Calculated properties

Nb3In in Pm-3n | mBEEF | average DOS within approximately ±0.4 eV of the Fermi level 1.260 states/eV per atom
CdHgZnSe3 in Cm | PET-OMat-S (machine-learned potential) (remark: without LO-TO splitting) | highest Γ-point phonon frequency 196 1/cm
V2Co2PtNi3 in I4mm | r2SCAN | magnetization M 0.68 Bohr magnetons per atom
tetragonal MoFePtNi in I-4m2 | EAM (force field) | lowest ω_opt(Γ) (< 0 if imaginary) 132.6 1/cm
TaIrNiZn in I-4m2, Cu substituting for Ir, 1 in 8 | PBEsol | ΔE_sub 1.60 eV
orthorhombic CaZr₂TeO₈ in Cmmm, Ba_Ca, sublattice concentration 1/4 | r2SCAN | computed largest energy gap near the Fermi level 2.687 eV | computed HOMO-LUMO gap 2.687 eV
tetragonal Mg₁₄InSn in P4/mmm, v_Mg (q = 0) (site 1 of 5), 32-atom supercell | PBEsol (remark: doubtful) | average DOS within approximately ±0.4 eV of the Fermi level 0.398 states/eV per atom
rhombohedral Sb₁₀Se₃ in R-3m, v_Sb (q = 0) (site 3 of 5), supercell of 52 atoms, under antimony-rich conditions | HSE06+D3(BJ) (remark: doubtful: it includes the strain energy of another functional's geometry) | formation energy E_f 2.49 eV
RbICl in P-1, (100) surface, 4.6 Å film | PBEsol | surface formation energy 0.15 J m⁻²
SrB2C2 in P4/mbm, (100) surface, 10.8 Å film | r2SCAN+D3(BJ)-ATM+SOC | ionization energy 4.14 eV
cubic Li₂MgSi in F-43m, Pb_Li (next to 4 Li and 4 Si), sublattice concentration 1/32 | r2SCAN | unit cell dimension a 6.416 angstrom | avg. dopant–NN distance (8 neighbors) 2.908 angstrom | volume change per atom 2.611 %
Zr4AgZn in P4/mmm, neutral Zn-on-Zr antisite (13-fold site), 24-atom cell, from the pure elements | HSE06 (remark: doubtful: it includes the strain energy of another functional's geometry) | formation energy E_f 0.27 eV
(100)-oriented tetragonal SrIrGe₃ surface in I4mm, 13.3 Å thick film | SG4 | average DOS within approximately ±0.2 eV of the Fermi level 0.450 states/eV per atom
(100)-oriented tetragonal B₂NP surface in P-4m2, 7.2 Å thick film | HISS | computed VBM–CBM gap 1.39 eV
monoclinic In₃SbS₆ in P2₁/m, Si_Sb, sublattice concentration 1/4 | r2SCAN+rVV10 | computed largest energy gap near the Fermi level 0.928 eV | computed HOMO-LUMO gap 0.928 eV
monoclinic Bi₅SbSe₃Te₆ in Cm, sheet, 2 monolayers | HSE12 | computed minimum vertical band gap 1.011 eV
(110)-oriented tetragonal Sc₄PdGa₃ surface in P4/mmm, 11.7 Å thick film | GAM | work function Φ 3.69 eV
(010)-oriented orthorhombic Ga₅Ge surface in Cmmm, 11.9 Å thick film | HSE06 | computed VBM–CBM gap 0.00 eV
tetragonal Ba₂FeGe₂O₇ in P-42₁m, Ga_Ge, sublattice concentration 1/8 | HISS | computed HOMO-LUMO gap 0.079 eV | net spin magnetic moment per cell 17 μB | highest spin magnetic moment among all atomic sites 3.796 μB
rhombohedral Cu₃Al₄ in R-3m | TASK | average DOS within approximately ±0.2 eV of the Fermi level 0.287 states/eV per atom
(110)-oriented tetragonal WCo₃Al₂ surface in P4/mmm, 7.7 Å thick film | LDA (remark: doubtful: it includes the strain energy of another functional's geometry) | surface formation energy 2.94 J m⁻²
(100)-oriented tetragonal TiCoAl surface in I4mm, 7.0 Å thick film | r2SCAN | work function Φ 3.85 eV
Y5CuTe4 in I4/m, (110) surface, 6.7 Å film | PBEsol | surface formation energy 0.66 J m⁻²
hexagonal TaWGe in P-62m | HSE12 | computed VBM–CBM gap 0.00 eV